DFT results

We ran HSEsol on BaMg₄SnSb₂ (barium magnesium tin antimonide) (P4/mmm) and found that its net magnetic moment is 0.00 μB/atom.

We ran r2SCAN on Sr₂LuF₇ (strontium lutetium fluoride) (I4mm) and found that its net magnetic moment is 0.00 μB/atom.

We ran r2SCAN+rVV10 on Ba₃As₂S₈ (P3̄m1) and found that its net magnetic moment is 0.00 μB/atom.

We ran r2SCAN on Na₃Mg₂NbO₆ (sodium magnesium niobium oxide) (C2/m) and found that its net magnetic moment is 0.00 μB/atom.

When NaSbS₂ (Pm) is calculated with r2SCAN+rVV10, the net magnetic moment is 0.00 μB/atom.

When Ra₂AcNbO₆ (radium actinium niobium oxide) (I4/m) is calculated with r2SCANh, the net magnetic moment is 0.00 μB/atom.

We ran r2SCANh on Cu₃AsSe₃ (R3̄) and found that its net magnetic moment is 0.00 μB/atom.

When Pb₂O₃ (lead oxide) (R3c) is calculated with optB86b-vdW, the net magnetic moment is 0.00 μB/atom.

We ran PBEsol on CsCo₂Se₂ (cesium cobalt selenide) (I4/mmm) (remark: the magnetic order is undecided) and found that its net magnetic moment is 0.34 μB/atom.

We ran r2SCAN on tetragonal YC₂ (I4/mmm) and found that its net magnetic moment is 0.00 μB/atom.

We ran r2SCAN+rVV10 on Hg₃Mn₂Se₃ (mercury manganese selenide) (P3̄m1) and found that its net magnetic moment is 0.00 μB/atom.

When LaCeSb (I4/mmm) is calculated with PBE, the net magnetic moment is 0.00 μB/atom.

When tetragonal MgMn₂O₄ is calculated with PBE+U, the net magnetic moment is 0.00 μB/atom. In experiments on MgMn2O4 (phase not stated), the saturation moment per atom is 0.029 μB (4.2 K, approximate).

When La₃Co₂Ta₂O₁₂ (lanthanum cobalt tantalum oxide) (P1) is calculated with PBE, the net magnetic moment is 0.00 μB/atom.

We ran r2SCAN on NiBe₂ intermetallic (P6₄22) and found that its net magnetic moment is 0.00 μB/atom.

When FeCoSi (iron cobalt silicide) (Pnma) is calculated with r2SCAN, the net magnetic moment is 1.01 μB/atom.

When GdRhZn intermetallic (Pnma) is calculated with r2SCAN, the net magnetic moment is 0.00 μB/atom.

When PbUO4 (Pbcm) is calculated with r2SCAN+rVV10, the net magnetic moment is 0.00 μB/atom.

When Ra3BaCo4O12 (Pmm2) is calculated with r2SCAN (remark: the magnetic order is undecided), the net magnetic moment is 0.20 μB/atom.

We ran r2SCAN+D4 on (P₂I₄)(NH₃) (P1) and found that its net magnetic moment is 0.00 μB/atom.

We ran r2SCAN on UCo₃NiB (uranium cobalt nickel boride) (P6/mmm) and found that its net magnetic moment is 0.05 μB/atom.

We ran r2SCAN on ThPdAsN (P4/nmm) and found that its net magnetic moment is 0.00 μB/atom.

We ran r2SCAN on Y5Mg2H8 (I4/mmm) and found that its net magnetic moment is 0.00 μB/atom.

We ran r2SCAN on Gd₂CoGe₂ (gadolinium cobalt germanide) (C2/m) and found that its net magnetic moment is 2.74 μB/atom.